Calculated properties

Crystal, Symmetry, Case, Functional, Remark, Result
YPd2Bi, Fm-3m, compare: mixture, RPBE against the same mixture, -, RPBE energy relative to the mixture of competing phases 69 meV per atom
Ti3NiBe3Al2, P-62m, -, r2SCAN meta-GGA, -, calculated density 3.97 g/cc; E_hull (compound itself excluded from the hull) 120 meV per atom; cohesive energy 4.43 eV atom⁻¹; D(E_F) 0.46 per eV per atom
DyBO₃, "Ama2, orthorhombic", -, r2SCAN+rVV10, 4f levels left out, calculated band gap 5.1 eV
RbCr2F6, Pnma, -, r2SCAN+U, -, formation enthalpy -3.0 eV atom⁻¹